orthorhombic PtIrMnV (Pmmm) by DFT (PBEsol) (remark: doubtful) -> formation energy -0.45 eV/atom
rhombohedral Ga₄HgP₄Se (R3m) by DD-RSH-CAM -> calculated smallest direct gap 1.686 eV
monoclinic BiGa₂SbSe₄Te₂ (Cm) by r2SCAN+D3(BJ) (remark: without LO-TO splitting) -> highest zone-center phonon 216 cm-1
tetragonal Zn₂Ag₂Ca (I4/mmm) by SevenNet-l3i5 (machine-learned potential) -> bulk modulus 61 GPa
orthorhombic Mg₂CaSe₃ (Immm) by HSE06 hybrid DFT -> formation energy -1.64 eV/atom
tetragonal Ca₂SrNAs (P4/mmm) by PET-OMAD-S+D3(BJ) (machine-learned potential) -> shear modulus (Hill average) 55.38 GPa, Young's modulus (Hill average) 129.7 GPa, elastic constant C11 158.2 GPa, elastic constant C12 24.05 GPa, elastic constant C13 19.03 GPa, elastic constant C33 150.4 GPa
TiGeO4 (I-4m2) by HSE06 hybrid DFT -> lowest optical phonon at the zone centre (negative if imaginary) 196.0 cm⁻¹
tetragonal Co₂VNbTi₈ (I4/mmm), +1% equibiaxial strain in (001) by DFT (PBEsol) -> strain normal to the (001) plane -1.148 %
tetragonal CdAgCuSiTe₄ (I4̄) by DFT (PBEsol) (remark: doubtful: the gap is so narrow that the bands may be inverted) -> hole mass (harmonic mean over directions) 0.115 m_e
tetragonal AcKPH (P4/nmm) by HSE06 hybrid DFT -> calculated smallest direct gap 1.556 eV
tetragonal Cu₂BaAsP (I4mm), in the BaRh₂AsP lattice by DFT (PBEsol) -> resistivity at 300 K 27.7 μΩ cm
Hf2NiAl3 (R-3m) by SCAN -> formation energy -0.58 eV/atom
pyrochlore Sc2Si2O7 (Fd-3m), at 8 GPa by PET-OMAD-S+D3(BJ) (machine-learned potential) (remark: without LO-TO splitting) -> highest zone-center phonon 903 cm-1
Nb (Im-3m), +2% biaxial strain in the (001) plane by DFT (PBEsol) -> resistivity times mean free path, ρλ (in the basal plane) 3.978 10⁻¹⁶ Ω m², resistivity times mean free path, ρλ (along c) 3.761 10⁻¹⁶ Ω m², energy relative to the unstrained cell 9.797 meV/atom, mean in-plane stress, positive in tension 3.780 GPa
monoclinic GaAlIn₂S₄ (Cm) by r2SCAN meta-GGA -> mean distance from Al to its 4 nearest neighbours 2.260 Å
orthorhombic Al₅RhTi₂ (Cmmm) by rev-vdW-DF2 -> density of states within about 0.2 eV of the Fermi level 0.583 states/eV per atom
Hf2CS (R-3m) by WC -> calculated band gap 0.00 eV
V2Os (P-3m1) by HISS+SOC -> volume 13.1 Å³/atom
epsilon-tantalum mononitride (P6̄2m), at 8 GPa by DFT (PBEsol) -> density of states within about 0.2 eV of the Fermi level 0.094 states/eV per atom
CuAgZnSiTe4 (I-4) by DFT (PBEsol) -> volume 27.5 Å³/atom
InGa2P2As (Cm), on the lattice of InGa2P2Sb by r2SCAN meta-GGA -> calculated smallest direct gap 0.758 eV
trigonal Zn₃CdS₃Te (P3m1), [11̄00] axis strained by +1.5%, remaining dimensions unchanged by PBEsol+U -> calculated band gap 0.24 eV
V2WIn (P4/mmm), on the lattice of Ti2WIn by HISS (remark: doubtful) -> lowest optical phonon at the zone centre (negative if imaginary) 122.1 cm⁻¹
monoclinic CaAu₂SiSe₂Te₂ (C2) by SCAN (remark: doubtful: it includes the strain energy of another functional's geometry) -> formation energy -0.56 eV/atom